Computed values

[DFT (PBE)] rhombohedral ordered Ga0.5Al0.5N(11-20) [R3m, no. 160], 9.5-Å-thick slab: ionization potential = 5.66 eV
[PET-OMAD-S (machine-learned potential)] Hf4ZnSi [I422]: Hill-averaged shear modulus GH = 58.99 GPa, modulus of elasticity (Hill average) = 151.4 GPa, single-crystal elastic constant C11 = 186.9 GPa, single-crystal elastic constant C12 = 78.02 GPa, single-crystal elastic constant C13 = 85.74 GPa, single-crystal elastic constant C33 = 173.4 GPa
[PET-OMat-S (machine-learned potential)] orthorhombic Ta1 Ti1(010) [Cmmm, no. 65], 6.9-Å-thick slab: surface energy γ = 1.84 J/m^2
[PBE+D3(BJ)] rhombohedral Al2 N1 P1(11-20) [R-3m, no. 166], 4.7-Å-thick slab: DOS within ~0.2 eV of EF = 0.316 states/eV per atom
[DFT (PBEsol)] cubic AlN (aluminium nitride) [F-43m, no. 216], (110)-oriented surface, 9.3-Å-thick slab: CBM depth below vacuum = 3.14 eV; vs experimental value: AlN (phase not stated): electron affinity 1.9 eV (clean surface, approximate)
[DFT (PBEsol)] monoclinic Mo1 O10 V1 W2 [Cm, no. 8]: average distance from Mo to its 6 nearest neighbors = 1.961 angstrom, average distance from V to its 6 nearest neighbors = 1.942 angstrom
[MACE-MPA-0 (machine-learned potential)] GeZrO4 [Cmmm], (100) surface, 6.6 Å film: surface energy γ = 0.52 J/m^2
[BLYP] tetragonal Co1 Ga8 Lu2 [P4/mmm, no. 123]: DOS within ~0.4 eV of EF = 0.386 states/eV per atom
[DFT (PBE)] tetragonal ordered ZnSe0.5S0.5 [P-4m2, no. 115]: total (electronic + ionic) dielectric constant = 10.1
[TPSS] Cu2InAlO4 [P-3m1], neutral Cu vacancy, 32-atom cell, from the pure elements (remark: doubtful: it includes the strain energy of another functional's geometry): defect formation energy = 1.09 eV
[MACE-MPA-0 (machine-learned potential)] rhombohedral Al4 As1 Bi3 O12 [R3m, no. 160]: single-crystal elastic constant C44 = 20.07 GPa, highest zone-center phonon frequency of the computed cell = 682.5 cm^-1, enthalpy of mixing ΔH_mix from the R3m end members BiAlO3 and AsAlO3 = 5.927 meV per atom, polycrystalline Poisson's ratio ν (Hill average) = 0.353, polycrystalline longitudinal sound velocity = 4.756 km/s, transverse elastic wave velocity in the polycrystal = 2.265 km/s
[DFT (PBE)] tetragonal ScSe (scandium monoselenide) [I4/mmm, no. 139], Br(Se), -1.6% biaxial strain in the (001) plane, 1/16 doping: substitutional energy = 1.59 eV
[DFT (PBE)] rock-salt lead monotelluride [Fm-3m, no. 225], V(Te)^{0}, Te-rich environment, 32 atoms per supercell: defect formation energy = 1.97 eV
[DFT (PBEsol)] tetragonal Li1 Mg1 Sr4 [I422, no. 97], V(Mg)^{0}, 24-atom simulation cell: DOS within ~0.4 eV of EF = 1.168 states/eV per atom
[revTPSS] vacancy-ordered double perovskite cesium titanium(IV) chloride(111), 17.6-Å-thick slab: CBM depth below vacuum = 4.22 eV
[DFT (LDA)] 1T-hafnium(IV) selenide [P-3m1, no. 164], atomically thin sheet, 3 monolayers: ionization potential = 5.53 eV